Formula; Symmetry; System; Theory; Remark; E_form [eV/atom]
BaNi2PAs; I4mm; -; DFT-PBEsol; -; -0.76
Cd3SSe2; R3; -; MACE-MPA-0 (machine-learned potential); -; -0.64
YNbO4; P2/c; -; DFT-r2SCAN; doubtful: it includes the strain energy of another functional's geometry; -3.41
CsTl3Sn2Cl12; P-4m2; -; DFT-r2SCAN; -; -1.38
Li6Sb2Se5S; P1; -; DFT-PBEsol; -; -0.86
In4PAs3; Cm; -; DFT-PBE; -; -0.24
LaBiAl2O6; I-42m; -; DFT-PBE; -; -2.69
GaAl3N3P; P3m1; -; DFT-PBE; -; -0.87
HfZrS4; C2/m; two-dimensional structure, 1 monolayer; optB88-vdW; doubtful: it includes the strain energy of another functional's geometry; -1.70
Ba2SrCaTi4O12; I4/mmm; -; DFT-PBEsol; -; -3.23
W4SeTe7; Cm; -; rev-vdW-DF2; doubtful: it includes the strain energy of another functional's geometry; -0.08
SnGeTe4; -; two-dimensional structure; DFT-PBEsol; -; 0.04
As2Se3; R-3m; sheet, 1 layer; r2SCAN+rVV10; doubtful: it includes the strain energy of another functional's geometry; -0.05
Nb3S2O2; Pm; -; DFT (LDA); -; -1.85
Co2LiCuO8; Immm; -; DFT-PBE; doubtful: it includes the strain energy of another functional's geometry; -0.55
Ta3Nb3W2; Pmmm; -; optB88-vdW; -; -0.03